Computed values

formula	system	theory	remark	result
amorphous Al2O3 with 7.2 OH per nm²	surface Al atom (bonded to 5 O, and to O of the adsorbate; 3.4 Å below the adsorbate-free surface's top heavy atom) beside intact adsorbed H2O, coverage 0.90 per nm²	r²SCAN ΔSCF on r²SCAN+rVV10 geometries	one small patch, and a learned potential made the glass; the surface is metastable, as it has a lower form; its calibration, in a metal, may not carry over	Al 2p3/2 binding energy (referenced to the vacuum level of the adsorbate-free surface, calibrated to one measured line) 79.28 eV
clean RuAl(110) surface	surface Al atom (bonded to 6 Ru and 3 Al, and to 2 C and Cr of the adsorbate; 0.1 Å below the adsorbate-free surface's top heavy atom; one of 2 alike) beside intact adsorbed Cr(CO)6, coverage 1.00 per nm²	r²SCAN ΔSCF on r²SCAN+rVV10 geometries	its lab check passed, but had no case like this; its calibration, in a metal, may not carry over; at best metastable, as a reacted form is lower	Al 2p3/2 core-level binding energy relative to EF (calibrated against one experimental peak) 72.34 eV
clean AlN(10-10) surface	surface Al atom (bonded to 3 N, and to F of the adsorbate; 0.2 Å below the adsorbate-free surface's top heavy atom; one of 2 alike) beside intact adsorbed SiF4, coverage 1.08 per nm²	PBEsol ΔSCF on r²SCAN+rVV10 geometries	its lab check passed, but had no case like this; its calibration, in a metal, may not carry over; at best metastable, as a reacted form is lower	Al 2p3/2 binding energy (referenced to the vacuum level of the adsorbate-free surface, calibrated to one measured line) 78.35 eV